{"formula": "F⁺ fragment ion production via e⁻ + HfH2F2 → HfH2F + F⁺ + 2e⁻ in the gas phase", "xc": "CCSD(T)//ωB97X-D3(BJ)", "remark": "not checked against measurements; a structure keeps a stray imaginary mode", "0 K thermochemical threshold energy [eV]": 24.60}
{"formula": "ZrO2 (polar orthorhombic, No. 29) doped with Ga on 3.12% of cation sites and F on 1.56% of anion sites", "case": "unstressed, disorder represented by a single Zr31GaO63F quasirandom cell", "xc": "r2SCAN+rVV10", "average Born effective charge of Ga [e]": 3.58, "average Born effective charge of Zr [e]": 5.36, "average Born effective charge of O [e]": -2.67, "average Born effective charge of F [e]": -1.59}
{"formula": "polar orthorhombic (Pca21) Hf0.5Zr0.5O2 with Ge on 6.25% of the cation sites", "case": "stress-free, one quasi-random Hf15Zr15Ge2O64 cell, single domain, axis 1 the long one and 3 along the polarization as counted from fluorite", "xc": "r2SCAN+rVV10", "remark": "not checked against measurements; uncertain, as one strain is very soft", "d33 [pm/V]": -2.3, "d31 [pm/V]": -6.4, "d32 [pm/V]": -2.0, "d15 [pm/V]": -6.5, "d24 [pm/V]": 10.1}
{"formula": "gas-phase dissociative ionization e⁻ + Rh(acac)(CO) → Rh(acac) + CO⁺ + 2 e⁻", "case": "acac: acetylacetonato", "xc": "r2SCAN-D4//ωB97X-D3(BJ)", "remark": "not checked against measurements; a ground state's spin is unsure", "0 K thermochemical threshold energy [eV]": 16.54}
{"formula": "clean TiN (100) facet", "case": "reaction [C6H5N]H* + Hf(NMe2)4 → [C6H5N]Hf(NMe2)3* + HNMe2 (Hf(NMe2)4 = tetrakis(dimethylamido)hafnium) at a full inhibitor layer of aniline (bound by aniline → C6H6N* + ½ H2; 4.5 per nm²), less one molecule per cell,, A = 1.78 nm², P = 10 Pa", "xc": "transition-state theory on optB88-vdW//r2SCAN+rVV10", "remark": "not checked against measurements; from a constrained structure, not a true saddle; with estimated vibrations", "Arrhenius activation energy of the surface reaction starting from the adsorbed state at 250 °C [eV]": 1.31, "log k (base 10, k in s⁻¹) for the surface reaction from the adsorbed state at 250 °C": -4.8, "log10 of the rate constant of the reverse reaction in s⁻¹ at 250 °C": 12.9, "base-10 logarithm of the reactive sticking coefficient, 250 °C": -17.0}
{"formula": "the gas-phase reaction SbH2(SMe) → SbH + MeSH", "xc": "PBE0-D3(BJ)", "remark": "not checked against measurements", "reaction enthalpy change, ΔH_rxn (298 K) [kJ/mol]": 137.1, "ΔS of reaction at T = 298 K and p = 1 bar [J/(mol K)]": 140}
{"formula": "low-density a-InGaZnO4 (ρ = 4.75 g/cm³)", "case": "O atom (bonded to 2 In and 1 Zn; 3.04 Å from the defect) at interstitial H (charge -1; as H on metal; nearest metals Zn at 1.6 Å, In at 2.5 Å, Zn at 2.7 Å, Zn at 3.0 Å and In at 3.1 Å)", "xc": "r2SCAN", "remark": "such values missed their lab check; a learned potential made the glass; usually not the lowest form at this charge; includes a lasting rearrangement of the glass", "C_Q (e²qQ/h) of ¹⁷O [MHz]": 5.44, "quadrupolar asymmetry parameter η_Q": 0.53}
{"formula": "Ti adatom on freestanding monolayer 2H-MoS2 under 4% biaxial tensile strain", "xc": "HSE06", "remark": "a charge is only barely stable", "stable charge state, max. [e]": 2, "lowest thermodynamically stable charge state [e]": 0.00}
{"formula": "clean Si(001)-2×1, strained by +1.5% in its plane", "case": "reaction SiH2Cl2(g) → SiHCl2* + H* (dissociative adsorption) at the two atoms of one dimer (bare Si and bare Si), 2.44 nm² cell", "xc": "r2SCAN+rVV10", "remark": "this method missed its lab check on barriers", "activation energy from the adsorbed state [eV]": 0.13, "saddle-point energy relative to the separated reactants [eV]": -0.27, "reverse activation energy [eV]": 2.15, "overall activation energy, largest rise from any state to a later one [eV]": 0.13}
{"formula": "ZB gallium arsenide", "case": "P interstitial defect, N_defect = 1e20 cm^-3, charge state +1, free-carrier scattering omitted", "xc": "PBEsol (partly with r2SCAN force constants) + T-matrix and Boltzmann transport", "remark": "the same calculation in r2SCAN missed its lab check on dopants that give free carriers; the defect's scattering is probably a little low; from a small supercell, whose images affect the defect strongly", "lattice thermal conductivity at room temperature with a boundary scattering length of 20 nm [W/mK]": 4.35, "lattice thermal conductivity at room temperature with a boundary scattering length of 100 nm [W/mK]": 7.18, "lattice thermal conductivity at room temperature with a boundary scattering length of 1000 nm [W/mK]": 9.96}
{"formula": "rutile TiO2 with 2.6 substitutions per nm² (2 Br for one O) on its originally clean (110) facet", "case": "surface unit cell of 1.15 nm²", "xc": "r2SCAN+rVV10", "remark": "a rebuilt layer, which a real surface needn't reach; sensitive to the slab's thickness", "mean net atomic charge (Bader) before modification, surface Ti that gains 1 added Br neighbors [e]": 2.33, "mean net atomic charge (Bader) after modification, surface Ti with 1 added Br neighbours [e]": 2.27, "average initial length of the Ti–O back bonds left unbroken by the modification, for surface Ti atoms that bond to 1 added Br [Å]": 1.973, "mean Ti–O back-bond length after modification, intact back bonds of surface Ti bonded to 1 added Br [Å]": 1.968}
{"formula": "thermal ALD of TiSi2 on Si-terminated C49-TiSi2(021) (axes a < c < b) from TiI4, then SiH4, then H2", "case": "doses: 10 Pa for 2 s then 100 Pa for 10 s then 100 Pa for 10 s, with 5 s purges", "xc": "a mean-field microkinetic model on optB88-vdW//rev-vdW-DF2 (worse than guessing on published processes)", "remark": "this model missed its lab check; some by-products' volatility is assumed", "bottom of the ALD process temperature window, scan of 50–400 °C [°C]": 225, "upper temperature limit of the ALD window (scanned from 50 to 400 °C) [°C]": 400}
{"formula": "the reaction Rh(acac)3(g) + 57/2 O3(g) → Rh(s) + 9 CO2(g) + 6 CO(g) + 57/2 O2(g) + 21/2 H2O(g)", "case": "acac: acetylacetonate", "xc": "r2SCAN+rVV10//rev-vdW-DF2", "remark": "this method missed its lab check, putting depositions too far uphill", "reaction energy (electronic) [eV]": -101.53, "reaction Gibbs energy at 200 °C with all gaseous species at partial pressures of 1 bar [eV]": -119.09, "reaction Gibbs energy at 300 °C with all gaseous species at partial pressures of 1 bar [eV]": -122.72, "reaction Gibbs energy at 400 °C with all gaseous species at partial pressures of 1 bar [eV]": -126.28}
{"formula": "bare AlN(10-10)", "case": "surface Al atom (bonded to 3 N, and to P of the adsorbate; level with the adsorbate-free surface's top heavy atom) beside intact adsorbed PH3, coverage 1.08 per nm²", "xc": "HSE06 ΔSCF on r2SCAN+rVV10 geometries", "remark": "its lab check passed, but had no case like this; its calibration, in a metal, may not carry over", "E_B(Al 2p3/2) (adsorbate-free surface E_vac = 0, calibrated to one experimental line) [eV]": 77.85}
{"formula": "clean (111) surface of platinum", "case": "reaction Hacac → C5H7O2* + H* (by C-H scission, with further changes of bonds; Hacac = acetylacetone (enol)), A = 1.07 nm², P = 10 Pa", "xc": "transition-state theory on r2SCAN+rVV10", "remark": "this method missed its lab check on sticking probabilities; assumes that the H is carried off; its electronic state is in doubt; other bonds change too; with estimated vibrations", "log10 of the net rate per site in s⁻¹ at 150 °C, ignoring competing reactions": 4.4, "log10 of the net rate per site in s⁻¹ at 250 °C, ignoring competing reactions": 4.4, "log10 of the net rate per site in s⁻¹ at 350 °C, ignoring competing reactions": 4.3, "log10 of the net rate per site in s⁻¹ at 450 °C, ignoring competing reactions": 4.0}
{"formula": "the gas-phase reaction Al(iPr-amd)(CH3)2 → Al(iPr-amd)(CH3) + CH3", "case": "iPr-amd: N,N'-diisopropylacetamidinate", "xc": "PBE0-D3(BJ)", "remark": "not checked against measurements", "molar enthalpy of reaction at 298 K [kJ/mol]": 345.5, "molar reaction entropy at 298 K, 1 bar [J/(mol K)]": 152}
{"formula": "gaseous trifluoromethane (CHF3)", "case": "C atom (bonded to H and 3 F), free gas-phase molecule", "xc": "r2SCAN ΔSCF on r2SCAN+rVV10 geometries", "C 1s BE (vs. E_vac, one-point calibration to experiment) [eV]": 299.07, "XPS chemical shift of C 1s vs. C bonded to 4 H in CH4(g) [eV]": 8.23, "C 1s initial-state shift vs. C bound to 4 H in CH4(g) [eV]": 7.63, "core-hole screening part of the C 1s CLS relative to C coordinated to 4 H in an isolated CH4 molecule [eV]": 0.60}
{"formula": "InAs (F-43m) at 6.25% Tl occupancy of the In site (1.1×10²¹ Tl atoms per cm³)", "case": "ordered doping with neutral centers, lattice parameters constrained to undoped r2SCAN+rVV10 values, excluding spin-orbit coupling", "xc": "HSE06 on r2SCAN geometries", "remark": "not checked against measurements", "dopant scattering strength for electrons 1.19 eV from the band edge at scattering vector 1.03 Å⁻¹, as rms matrix element times cell volume [eV Å³]": 59}
{"formula": "Ge", "sg": "Fd-3m", "case": "ordered alloy with Si on 1 of 2 Ge sites, neutral GeSi cell of symmetry F-43m, in shear on (111) along [11-2], other stresses relaxed", "xc": "r2SCAN", "interatomic distance of the most elongated Ge-Si neighbor pair at 0% applied shear strain [Å]": 2.402, "interatomic distance of the most elongated Ge-Si neighbor pair at 1.4% applied shear strain [Å]": 2.405, "interatomic distance of the most elongated Ge-Si neighbor pair at 3.5% applied shear strain [Å]": 2.411, "interatomic distance of the most elongated Ge-Si neighbor pair at 7% applied shear strain [Å]": 2.420, "interatomic distance of the most elongated Ge-Si neighbor pair at 10.5% applied shear strain [Å]": 2.428, "interatomic distance of the most elongated Ge-Si neighbor pair at 14% applied shear strain [Å]": 2.435}
{"formula": "free-standing (111) slab of monoclinic (P21/c) ZrO2 with 5 cation layers", "case": "2 O removed per 49 Å² of each surface, with 2 F added in place of each", "xc": "r2SCAN+rVV10", "remark": "not checked against measurements", "surface stress along the 7.33 Å cell edge (tensile positive) [N/m]": 1.91, "surface stress f_⊥ (perpendicular to the 7.33 Å cell edge, positive for tension) [N/m]": 1.36, "magnitude of the surface shear stress along the 7.33 Å cell edge [N/m]": 0.03}
{"formula": "aqueous cleavage of the Sn-O bond of Sn(OH)3-OGa(OH)2(H2O) (a cluster model of an oxide of In, Ga, Zn or Sn, such as IGZO or ITO) by H2O2 (keeping its O-O bond)", "case": "3 added explicit waters, c(etchant) = 1 mol/L, via initial addition of the new group to the metal", "xc": "r2SCAN-D4/SMD//B3LYP-D4", "remark": "this method missed its lab check; the change with temperature is unreliable; the metal has fewer neighbors than in many solids, so may react far more easily than its film; the metal may hold too few waters; ωB97M-V's barriers on metals are below measured ones; forms with a further bridge, which can be much lower, were left out", "lg(k/s⁻¹) per bond from Eyring theory at 80 °C and c(etchant) = 1 mol/L": 5.6}
{"formula": "C49 zirconium disilicide", "xc": "TASK", "remark": "not checked against measurements", "total Fermi surface area, summed over both spins [Å⁻²]": 12.3, "Fermi velocity averaged over the Fermi surface [×10⁵ m/s]": 7.40, "DOS at E_F [states/(eV atom)]": 0.181}
{"formula": "the gas-phase dissociative ionization e⁻ + InF2Br → InF2⁺ + Br + 2 e⁻", "xc": "PBE0-D3(BJ)//ωB97X-D3(BJ)", "remark": "not checked against measurements", "0 K thermochemical threshold energy [eV]": 12.12}
{"formula": "amorphous oxide with a metal composition of In:Ga:Zn = 5:1:6", "case": "In atom (bonded to 6 O; to 5 O without the defect; 3.96 Å from the defect) at an O vacancy holding one H (charge +1; as H on metal; the missing O was bonded to 1 In and 3 Zn; nearest metals Zn at 1.8 Å, In at 2.1 Å, Zn at 2.4 Å, Zn at 2.4 Å and In at 3.6 Å)", "xc": "r2SCAN", "remark": "such values missed their lab check, which had only other elements; a learned potential made the glass", "¹¹⁵In quadrupolar coupling constant C_Q [MHz]": -183, "quadrupolar asymmetry parameter η_Q": 0.49}